Calculated properties

We ran r2SCAN meta-GGA on the (010) face of Co1 Ge1 Ni1 Si1 (Pmc2₁, #26) (17.5 Å thick) and found that its ⟨d_NN⟩ is 2.271 Å, its height difference between the highest and lowest nuclei in the film is 16.18 Å and its minimum atomic pair distance r_min is 2.213 Å. We ran DFT (PBEsol) on the (111) face of face-centered cubic Au (7.1 Å thick) and found that its ⟨d_NN⟩ is 2.902 Å, its height difference between the highest and lowest nuclei in the film is 4.773 Å and its minimum atomic pair distance r_min is 2.902 Å. We ran DFT (PBEsol) on the (110) face of hafnium titanium silicide (HfTiSi₄) (F222, #22) (4.2 Å thick) and found that its ⟨d_NN⟩ is 2.455 Å, its height difference between the highest and lowest nuclei in the film is 3.034 Å and its minimum atomic pair distance r_min is 2.388 Å. When the (010) face of As4 Ga5 Sb1 (Cm, #8) (4.1 Å thick) is calculated with DFT (PBE), the ⟨d_NN⟩ is 2.464 Å, the height difference between the highest and lowest nuclei in the film is 3.134 Å and the minimum atomic pair distance r_min is 2.439 Å.